r2SCAN on HSE06 geometries predicts that Va$_{O}$–Va$_{O}$ in monoclinic gallium sesquioxide (charge +1, spin 1/2, on the O site with 3 Ga at a mean 1.91 Å and the O site with 3 Ga at a mean 1.87 Å, about C1 symmetry, nucleus: Ga with 3 O at 1.87 to 1.91 Å and 1 Ga at 2.56 Å, 2.56 Å from the atom with the most spin) (remark: this charge is never the stable one) has a C$_Q$(⁶⁹Ga) of 27.6 MHz and a spin-up minus spin-down electron count in the atom's Voronoi cell of 0.140 electrons. HSE06 gives Pt$_{i}$ in wurtzite gallium mononitride (P6$_3$mc) (charge +3, spin 1/2, about C1 symmetry, nucleus: Ga with 4 N at 1.89 to 1.99 Å and 1 Ga at 2.73 Å, 3.94 Å from the atom with the most spin) (remark: this charge is never the stable one; the sign means little, as η is near 1) a C$_Q$(⁶⁹Ga) of -31.6 MHz and an electric field gradient asymmetry parameter of 0.92.